First-principles data

DD-PBE0 on HSE06 geometries predicts that a Zr dopant on an Y site neighboring an O interstitial in cubic yttria (Ia-3, cubic) (charge 0, spin 1/2, on the Y site with 6 O at a mean 2.28 Å, about C1 symmetry) (remark: this charge is never the stable one) has a total spin population on the O atoms of 1.01 electrons, a total spin population on the Y atoms of 0.00 electrons and a total spin population on the Zr atoms of -0.02 electrons.
PBEsol on HSE06 geometries predicts that a Pd dopant on a Sn site in cassiterite (tin dioxide) (charge +1, spin 1/2, about C2v symmetry) has a total spin population on the O atoms of 0.78 electrons, a total spin population on the Pd atoms of 0.24 electrons and a total spin population on the Sn atoms of -0.02 electrons.